Computed values

| crystal | space group | method | remark | maximum zone-center phonon frequency (no LO-TO splitting) [cm^-1] |
|---|---|---|---|---|
| Cu2InGaS4 | I-42m | DFT (r2SCAN) | without LO-TO splitting | 361 |
| hexagonal Cs2NaFeF6 | R-3m | r²SCAN+U | without LO-TO splitting | 513 |
| RbH2PO4·H2O | P2_1/c, No. 14 | DFT (r2SCAN) | without LO-TO splitting | 3692 |
| dichromium pentoxide (Cr2O5) | Pmmn, No. 59 | r²SCAN+U+rVV10 | without LO-TO splitting | 1091 |
| Ti3Co20B6 | Fm-3m | DFT (r2SCAN) | without LO-TO splitting | 582 |
| IrO6Sc2 | P4_2/mnm, No. 136 | DFT (r2SCAN) | without LO-TO splitting | 783 |
| GdGeKS4 | P2_1, No. 4 | r²SCAN+rVV10 | without LO-TO splitting | 424 |
| Ba4Lu6O13 | Iba2, No. 45 | DFT (r2SCAN) | without LO-TO splitting | 745 |
| Ba5Fe4S11 | Pmn21 | r²SCAN+rVV10 | without LO-TO splitting | 412 |
| β-calcium methanoate | - | r²SCAN+rVV10 | without LO-TO splitting | 2996 |
| NiRhBO5 | P-1 | r²SCAN+U | without LO-TO splitting | 883 |
| tristrontium diarsenide (Sr3As2) | P-3m1, No. 164 | r²SCAN+rVV10 | without LO-TO splitting | 166 |
| LaO4ScSr | Cmc2_1, No. 36 | DFT (r2SCAN) | has imaginary modes; without LO-TO splitting | 739 |
| spinel MnO4Rh2 | - | r²SCAN+U | without LO-TO splitting | 602 |
| BaBiGaO4 | P2_1/m, No. 11 | DFT (r2SCAN) | without LO-TO splitting | 679 |
| KHSi2O5 | Pnma | DFT (r2SCAN) | has imaginary modes; without LO-TO splitting | 1458 |